{"compound": "Ru3RhCo3", "space_group": "R3m", "method": "DFT (PBEsol)", "formation energy [eV/atom]": 0.16}
{"compound": "Ba4GaTaO8", "space_group": "Cmmm, #65", "method": "HSE06 hybrid DFT", "formation energy [eV/atom]": -2.79}